Simulation summary

orthorhombic Ca2Ag (Pnma) | HSE06 | N(E) within ~0.4 eV of EF 0.656 states/eV per atom
trigonal ZrMoSeTe3 (P3m1), Zr_Mo^{0} center, 24-atom simulation cell | rVV10 | N(E) within ~0.4 eV of EF 0.647 states/eV per atom
orthorhombic Sn2SSe2Te (Imm2) | LDA | N(E) within ~0.4 eV of EF 0.245 states/eV per atom
(101)-oriented tetragonal YTi2Rh3 surface (P4/mmm), t_film = 8.8 Å | HSE06 | N(E) within ~0.2 eV of EF 0.443 states/eV per atom
(10-10)-oriented hexagonal BaCrS3 surface (P6_3/mmc), t_film = 11.4 Å | HSE06 | computed energy band gap 0.00 eV
Mo2VSe2Te4 (P3m1) | TM | maximum local spin moment 1.092 μ_B
Fe5Pt4Ni (Pmmm), (110) surface, 8.6 Å film | PBEsol | N(E) within ~0.2 eV of EF 0.911 states/eV per atom | spin polarization near the Fermi level -54.36 % | maximum local spin moment 3.067 μ_B
monoclinic InGa6As6Sb (Cm), V_Ga^{0} center (site 3 of 6), 42-atom simulation cell, with respect to the elemental phases | r²SCAN (remark: doubtful) | defect formation enthalpy ΔHf 3.67 eV
monoclinic GaAl7Sb8 (Cm), V_Sb^{0} center (site 4 of 8), 32-atom simulation cell | LDA | computed HOMO-LUMO energy gap ΔEHL 0.000 eV
orthorhombic V3Ir5 (Amm2), Pd_Ir center (site 2 of 3), 1 of 20 replaced | HSE06 (remark: doubtful: it includes the strain energy of another functional's geometry) | substitutional energy 0.57 eV
triclinic Ca2NiTe4O10Cl2 (P-1), Cl_i^{0} center, 38-atom simulation cell | HSE06 (remark: doubtful) | computed largest energy gap near the Fermi level 1.629 eV
Sb2OS2 (Cmc21) | HSE06 | computed energy band gap 1.01 eV
monoclinic HgGa4As4S (Cm), V_As^{0} center (site 4 of 4), 30-atom simulation cell, with respect to the elemental phases | HSE06 (remark: doubtful: it includes the strain energy of another functional's geometry) | defect formation enthalpy ΔHf 3.89 eV
ScCrAs2 (R-3m), (11-20) surface, 3.8 Å film | HSE06 | work function 4.45 eV
RaIrPtO6 (P312) | PBEsol | total magnetic moment per atom 0.11 μB per atom
orthorhombic InGa5P2As4 (Pmm2), Sn_Ga center (site 1 of 5), 1 of 10 replaced | HSE06 (remark: doubtful: it includes the strain energy of another functional's geometry) | substitutional energy 1.84 eV